Simulation summary

1. alpha-GaN, boron incorporated on the gallium sublattice neighboring manganese incorporated on the gallium sublattice, ground-state configuration in each charge state: DFT (r2SCAN) (remark: not checked against measurements) V_rel (q = -1, EF = VBM) -9.4 Å³, ΔV_rel (q = -1, EF = EC) -15.2 Å³, slope of defect formation energy vs. (001) biaxial tensile strain, charge state -1, Fermi level at VBM 196 meV/%, minimum ∂E_form/∂ε over orientations, uniaxial tension along [100] with lateral relaxation, charge state -1, Fermi level at Ev 44 meV/%, maximum strain derivative of the defect formation energy over orientations, uniaxial tension along [100], charge state -1, Fermi level at the VBM 80 meV/%
2. α-cristobalite SiO2(101) surface with 4.9 single silanol groups/nm², reaction O-H* + ScCp3 → O-Sc(C5H5)2* + CpH (first ligand exchange), 1.63 nm² supercell: RPBE//r2SCAN+rVV10 (remark: not checked against measurements) ΔE_rxn (separated reactants → separated products) -0.37 eV, ΔE_rxn (separated reactants → separated products, best site found) -0.45 eV, pre-desorption reaction energy E_rxn (vs. separated reactants) -0.20 eV, energy required to desorb the gaseous product -0.17 eV
3. Cl-doped Zn2SnO4 (P4122), 6.25% Cl_O, 3.1×10²¹ cm⁻³, periodic array of neutral dopants, site beside 3 Zn and 1 Sn, at the undoped r2SCAN lattice, no spin-orbit coupling: DFT (r2SCAN) (remark: the same calculation in HSE06 missed its lab check) Fermi level with the valence band maximum set to zero 3.905 eV, doping-induced increase in optical bandgap 1.899 eV, conduction-electron optical mass m_opt 0.622 m_e, bare plasma energy 2.62 eV
4. H2* → 2 H* on Cp-precovered Ir(211) (2.2 Cp/nm²), surface cell area 1.82 nm²: optB88-vdW//rev-vdW-DF2 (remark: the same calculation in rev-vdW-DF2 missed its lab check on clean surfaces' barriers; it may split as it lands; the saddle is mainly another motion than the bond's breaking) Ea from the adsorbed reactant 0.11 eV
5. reaction Pt(C2H5)F5* + H* → PtF5* + C2H6* on the Pt(111) surface: harmonic transition-state theory on r2SCAN+rVV10//rev-vdW-DF2 (remark: the same calculation in rev-vdW-DF2 missed its lab check on barriers; only an estimate, as no saddle converged) log10 k_fwd (s⁻¹ per site, unit coverages) at 200 °C -6.8, log10 k_fwd (s⁻¹ per site, unit coverages) at 300 °C -3.2, log10 k_fwd (s⁻¹ per site, unit coverages) at 400 °C -0.6, log10 of the reverse rate constant in s⁻¹ at 300 °C, per site at unit coverages -0.2
6. adsorbate-free monoclinic ZrO2(-111) surface, ordered monolayer of the phosphonic acid C11H23O3P (R-PO(OH)2 → RPO3H* + H*, R = undec-10-enyl, H* on a surface anion), 2.25 molecules/nm², 1 per cell: r2SCAN+rVV10 on rev-vdW-DF2 geometries (remark: not checked against measurements; protons moved, so the layer isn't quite the equation's product) per-molecule reaction energy ΔEr (from the uncoated surface and gaseous reactant, ΔEr < 0 favorable) -4.52 eV
7. reaction Ru(cymene)(tmm)* → Ru(cymene)* + tmm* on Ru(0001) precovered with 5.0 H per nm², 1.59 nm² cell, cymene: p-cymene, tmm: trimethylenemethane: harmonic transition-state theory on RPBE//rev-vdW-DF2 (remark: the search may have missed a lower arrangement of the layer; DFT didn't follow the whole path; may be too fast, as any rise to the separated fragments isn't counted; the reactant is unbound in this method, so this means little) log10 kf(200 °C) in s⁻¹ 10.0, log10 kf(300 °C) in s⁻¹ 10.6, log10 kf(400 °C) in s⁻¹ 10.9
8. reaction Ni(CH2CHCH2)(Cp)* → Ni(CH2CHCH)(Cp)* + H* on Ni/Si-terminated NiSi(111) precovered with 2.6 Si per nm², surface cell area 1.16 nm²: harmonic transition-state theory on r2SCAN+rVV10//rev-vdW-DF2 (remark: the same calculation in rev-vdW-DF2 missed its lab check on clean surfaces' barriers; may be too fast, as any rise to the separated fragments isn't counted) log10 kf(200 °C) in s⁻¹ 1.6, log10 kf(300 °C) in s⁻¹ 3.7, log10 kf(400 °C) in s⁻¹ 5.1
9. clean In0.5Ga0.5As(110) surface, C atom (bonded to 3 H and C; one of 2 alike) of intact adsorbed iPrOH, θ = 0.69 nm⁻²: r2SCAN+rVV10 (remark: the alloy is an ordered stand-in) C–H bond length 1.09 Å, internuclear distance of the carbon-carbon bond 1.51 Å, height above the topmost non-hydrogen atom of the adsorbate-free surface 3.0 Å
10. zincblende GaP, calcium incorporated on the gallium sublattice: hybrid DFT (HSE06) (remark: not checked against measurements) maximum stable charge state, q_max 1 e, lowest stable net charge -1 e
11. HfZrO4 (space group Pc), sulfur incorporated on the oxygen sublattice, polar orthorhombic phase, Hf and Zr in alternate (001) planes, charge +3, spin 1/2, on the O site with 2 Hf and 1 Zr at a mean 2.11 Å, about C1 symmetry, nucleus: O with 2 Hf at 2.11 to 2.43 Å and 2 Zr at 2.24 to 2.27 Å, 2.54 Å from the atom with the most spin: r2SCAN on HSE06 geometries (remark: this charge is never the stable one; in a test radical the isotropic part was over 25% off the all-electron value) ¹⁷O A_iso -9.39 MHz, uniaxial hyperfine constant b of the oxygen-17 nucleus (A∥ = a + 2b) -4.32 MHz
12. theta-TaN(0001) terminated by Ta, ordered monolayer of the carboxylic acid C5H10O2 (R-COOH → RCOO* + ½ H2, R = butyl), 5.38 molecules/nm², 2 per cell: optB88-vdW on rev-vdW-DF2 geometries (remark: not checked against measurements; the uncoated surface has a lower, rebuilt form; a carboxylate has bent over, and binds through its carbon too) per-molecule reaction energy ΔEr (from the uncoated surface and gaseous reactant, ΔEr < 0 favorable) -3.24 eV
13. Ta adatom at a close-packed Nb(110) step: RPBE (remark: the same calculation in r2SCAN+rVV10 missed its lab check on metal adatoms; the slab's magnetism may be an artefact) step-foot adsorption energy, E_ads = E(slab+atom) − E(slab) − E(atom) -6.765 eV
14. PdSi (space group Pnma), free-standing (100) nanofilm (thickness 1.68 nm), slab of 24 atomic layers cleaved to leave Si 0.97 Å above the underlying Pd plane on each face: DFT (r2SCAN) (remark: not checked against measurements) energy ΔE above the bulk crystalline phase (T = 0 K) 0.181 eV/atom, excess energy per unit nominal surface area at 0 K 1.64 J/m^2
15. O vacancy near the interface of a SiO2 layer on the polar faces of Al0.25Ga0.75N, 5.8 Å deep in a-SiO2 on N-face Al0.25Ga0.75N (000-1), interface 2, 2 Si neighbours: hybrid DFT (HSE06) (remark: one site in one model; a metastable level; a nearby site is lower; a lower state of another sort isn't counted; this method missed its lab check; includes rebonding) vertical transition level relative to the valence band maximum of Al0.25Ga0.75N, q = +1 → 0 4.29 eV, structural relaxation energy after vertical charging, q = +1 to q = 0 3.11 eV, total mass-weighted displacement, +1/0 11.7 amu^½ Å
16. sapphire (Al2O3), carbon incorporated on the aluminum sublattice neighboring calcium incorporated on the aluminum sublattice, charge -3, spin 1/2, about C1 symmetry, nucleus: O with 3 Al at 1.75 to 1.83 Å, 2.4 Å from the atom with the most spin: r2SCAN on HSE06 geometries ¹⁷O quadrupolar coupling constant CQ 3.35 MHz, atomic spin population (Voronoi partitioning) 0.064 electrons
17. the intermediate in the aqueous cleavage of the Si-O bond of Si(OSiH3)(OH)2-OSiH3 (a cluster model of SiO2) by F⁻, 1 further explicit water, etchant at 1 mol/L, associative path; at this point: adduct: B3LYP-D4/C-PCM Si-O bond distance (bond to the leaving group) 1.747 Å, interatomic distance between Si and F in the new bond 1.773 Å, ∠(new ligand–central atom–leaving group) 179 deg
18. a-InGaO (In:Ga = 1:5), Ga atom (bonded to 4 O; to 5 O without the defect; 3.08 Å from the defect) at an O vacancy (charge +2; the missing O was bonded to 1 In and 2 Ga; nearest metals In at 2.3 Å, Ga at 2.5 Å, Ga at 2.9 Å, Ga at 3.1 Å and Ga at 3.3 Å): DFT (r2SCAN) (remark: not checked against measurements; a learned potential made the glass; includes a lasting rearrangement of the glass; without the cell's charged background, about 0.2 eV higher per unit of positive charge; with the core hole its sign may differ) initial-state Ga 1s core-level binding energy shift relative to the Ga average in the defect-free film 0.07 eV, Ga 1s binding energy shift without final-state effects, relative to the same atom in the absence of the defect -0.02 eV
19. a-InZnO (In:Zn = 1:5), O atom (neighbours Zn at 1.86 Å (which has 4 O), Zn at 1.90 Å (4 O), Zn at 1.91 Å (5 O)), defect-free melt-quenched model 6, after rearrangement to a lower-energy configuration, 1 eV broadening, energies calibrated against the measured peak of ZnO: r2SCAN with half a core hole (remark: such values missed their lab check; a learned potential made the glass) O K-edge onset energy (σ = 0.25 Mb) 531.40 eV, centroid energy of the O K-edge absorption spectrum between 528 and 548 eV 538.91 eV, O K-edge XAS peak position (1st of 4 peaks) 534.1 eV, O K-edge absorption peak energy (2nd of 4 peaks) 536.3 eV, O K-edge photoabsorption peak location (no. 3 of 4) 537.8 eV, O K-edge NEXAFS peak position (4th of 4) 546.5 eV
20. the reaction MoCl5* → MoCl4* + Cl* on Mo(321) precovered with 10.8 H per nm², 1.11 nm² cell: rev-vdW-DF2 (remark: this method missed its lab check on clean surfaces' barriers; the saddle has no imaginary mode on a rigid slab; the layer rearranges into a higher form than its reference, and a lower one may exist; the clean surface was searched harder than the layer; the clean surface's value is doubtful; further bonds break past the saddle) difference in gas-referenced transition-state energy between the covered and clean surfaces (covered − clean) 1.85 eV
21. amorphous Ga-Zn oxide (Ga:Zn = 2:1), Ga atom (bonded to 4 O; 2.67 Å from the defect) at an O vacancy (charge +2; the missing O was bonded to 3 Ga; nearest metals Ga at 2.3 Å, Ga at 2.4 Å, Ga at 2.7 Å, Zn at 2.9 Å and Ga at 3.1 Å): DFT (r2SCAN) (remark: not checked against measurements; a learned potential made the glass; includes a lasting rearrangement of the glass; without the cell's charged background, about 0.2 eV higher per unit of positive charge; with the core hole its sign may differ) initial-state Ga 1s core-level binding energy shift relative to the Ga average in the defect-free film 0.58 eV, Ga 1s binding energy shift without final-state effects, relative to the same atom in the absence of the defect 0.68 eV
22. 3C-SiC (space group F-43m), Be on Si's site, 3C polytype, charge -1, spin 1/2, about C3v symmetry, nucleus: Si with 4 C at 1.86 to 1.90 Å, 4.87 Å from the atom with the most spin, mean of 3 alike: hybrid DFT (HSE06) atomic spin population (Voronoi partitioning) 0.007 electrons, spin-up minus spin-down s occupation in the atom's PAW sphere 0.001 electrons, PAW-sphere p spin population of the atom 0.004 electrons, Nd↑ − Nd↓ in the atom's PAW sphere 0.002 electrons
23. B diffusion along the Σ3 (111)[1-10] symmetric tilt grain boundary in fcc Cu: RPBE (remark: the same calculation in r2SCAN missed its lab check) sum of migration energy along [1-10] and any defect formation energy 0.69 eV, sum of migration energy along [11-2] and any defect formation energy 0.69 eV, change in diffusion activation energy from bulk to boundary (direction of lowest activation energy) -0.19 eV, activation energy in the easiest direction minus the bulk value, plus the segregation energy -0.18 eV
24. shorted capacitor of wurtzite Al0.67Sc0.33N (0001) on Pt(111) and under W-ended WN(0001), 8 cation planes thick, ordered alloy with zigzag chains of the rarer cation, fcc Pt and NiAs-type WN strained to fit the film, abrupt single-domain model, polarized away from the top interface: TASK on r2SCAN+rVV10 geometries (remark: not checked against measurements) Ez in the film (+z along the out-of-plane polarization) 9.4 MV/cm
25. Al(acac)I adsorbed on Al-terminated NiAl(100), acac: acetylacetonate: r2SCAN+rVV10//rev-vdW-DF2 (remark: the same calculation in rev-vdW-DF2 missed its lab check) formation energy w.r.t. Al(s) + CH4(g) + H2O(g) + HI(g) + H2(g) -0.29 eV
26. wet-etch step in which aqueous OH⁻ breaks the Al-N bond of the AlN cluster model Al(NH2)2(NH3)-NHAl(NH2)2(NH3), 3 extra explicit H2O, [etchant] = 1 M, hydrolysis pathway: ωB97M-V/C-PCM//B3LYP-D4 (remark: this method missed its lab check; includes the metal's uptake of water; the metal may hold too few waters; forms with a further bridge, which can be much lower, were left out) Gibbs free energy of activation for Al–N bond cleavage at 25 °C relative to the separated reactants -66.6 kJ/mol, free energy of the product complex with respect to the isolated reactants at 25 °C -99.2 kJ/mol
27. trisilylamine adsorbed on bare bixbyite Y2O3(111), associative (non-dissociative) adsorption at 0.52 nm⁻²: r2SCAN+rVV10 (remark: at best metastable, as a reacted form is lower in r2SCAN+rVV10) net atoms-in-molecules (Bader) charge on the adsorbate -0.01 e, vacuum-level change caused by the adsorbate 0.27 eV
28. Al3Sc (space group Pm-3m), L12 structure, in uniaxial strain normal to (100), lateral lattice held: RPBE true tensile stress at 1.2% strain 2.07 GPa, true tensile stress at 3% strain 4.86 GPa, true tensile stress at 6% strain 8.64 GPa, true tensile stress at 9% strain 11.3 GPa, true tensile stress at 12% strain 12.7 GPa
29. solid C9H27B3N6 (SMILES CN(C)B1N(C)B(N(C)C)N(C)B(N(C)C)N1C), molecular crystal, sp. gr. P-1, Z(primitive) = 2: r2SCAN-D4//rev-vdW-DF2 (remark: the same calculation in rev-vdW-DF2 missed its lab check on differences between like compounds) latent heat of sublimation at 298 K 103.5 kJ/mol
30. cubic BAs, boron monovacancy neighboring a hydrogen interstitial defect, charge -2, nearly C3v symmetry, local vibrational mode: the only one, mainly a stretch of As-H: DFT (r2SCAN) (remark: the structure may be metastable in r2SCAN; may depend on the cell's size and k-points) ω_harm 2019 cm^-1, harmonic vibrational frequency of the deuterated defect (H → D) 1438 cm^-1
31. initially clean monoclinic WO3(001) with 1.8 O per nm² each replaced by 2 F, reaction O(surface) + F2(g) → 2 F(surface) + 1/2 O2(g), 1.08 nm² surface cell: HSE06//r2SCAN+rVV10 (remark: not checked against measurements) mean reaction energy between zero coverage and this coverage -3.67 eV
32. reaction Ti(N(CH3)2)Cl2* → TiCl2* + N(CH3)2* on Si-terminated C49-TiSi2(021) (axes a < c < b): optB88-vdW//rev-vdW-DF2 (remark: this method puts whole depositions too far uphill) reaction energy relative to isolated adsorbed species, without coadsorbate interactions -0.35 eV